Pt2SrGe (11-20) surface (P63/mmc, #194), 10.8-Å-thick slab / DFT (r2SCAN) (remark: doubtful) / DOS near E_F (about ±0.2 eV): 0.381 states/eV per atom
Ga4PAs3 (Amm2, #38) / DFT (r2SCAN) / a-axis lattice constant: 3.968 Å / length of lattice vector b: 7.937 Å / lattice parameter c: 11.22 Å